With r²SCAN, we obtain for Ge4SSe2Te (P2/m) (at 6 GPa) a unit cell dimension a of 6.715 Å, a cell length b of 3.903 Å, a unit cell dimension c of 6.746 Å, a ρ of 6.066 g/cm3, a mean distance to the closest neighbouring atom of 2.721 Å and a smallest first-neighbour distance of sulfur of 2.708 Å.

With r²SCAN, we obtain for B19 MoRh (Pmma, no. 51) (uniaxial [100] strain of +2.4%) a first-shell Mo bond distance (max.) of 2.793 Å and an avg. transverse strain ε_T of -0.605 %.

Calculations on cubic TlYbF3 (thallium ytterbium fluoride) (Pm-3m, no. 221) (using the CsYbF3 cell parameters) with r²SCAN yield a mean distance to the closest neighbouring atom of 2.396 Å and a ⟨d⟩ from the Tl site to its 12 NNs of 3.130 Å.

Calculations on rhombohedral CsK2Au3Sb2 (cesium potassium gold antimonide) (R-3m, no. 166) with r²SCAN yield a photon energy at which the absorption coefficient reaches 10 μm⁻¹ of 1.862 eV, a reflectance R at λ = 589 nm of 41.10 %, a real part of the complex refractive index at 589 nm of 4.185, an absorption index k at 589 nm of 1.240, a real part of the complex refractive index at 193 nm of 1.290 and an absorption index k at 193 nm of 1.298.

With MACE-MPA-0 (machine-learned potential), we obtain for tetragonal intermetallic Au4CuAg4 (I-42m, no. 121) a cell volume per atom of 18.7 Å^3/atom.

Calculations on orthorhombic Au4InSb3 (gold indium antimonide) (Cmmm, no. 65) (under biaxial strain of +1.5% in the (010) plane) with MACE-MPA-0 (machine-learned potential) yield a total energy per atom referenced to zero strain of 4.222 meV atom⁻¹ and an average in-plane stress (tensile positive) of 1.801 GPa.

With GGA-PBEsol, we obtain for orthorhombic ordered Sr0.5Ca1.5VO4 (Amm2, no. 38) a mean density of states in a window of roughly ±0.4 eV centred on E_F of 0.290 states/eV per atom, a spin polarization ratio near the Fermi energy of 64.17 % and a maximum site-projected spin moment of 0.701 μ_B.

With r²SCAN+D3(BJ), we obtain for trigonal ZrSn2S6 (zirconium tin sulfide) (P-31m, no. 162) (P-31m-type order, 33% pairs of dissimilar atoms) a cell volume per atom of 23.0 Å^3/atom.